* amorphous InGaZnO4 of low density (4.75 g/cm³), O atom (bonded to 1 In and 2 Ga; 3.74 Å from the defect) at interstitial H (charge -1; as a hydroxyl; nearest metals Ga at 2.3 Å, In at 2.6 Å, Zn at 3.0 Å, Ga at 3.1 Å and In at 3.1 Å): LAK on r2SCAN geometries (remark: such values missed their lab check; a learned potential made the glass; metals trap two of the electrons, and in HSE06 such forms are almost never as stable as charge +1) ¹⁷O quadrupole coupling C_Q (eQV_zz/h) 4.99 MHz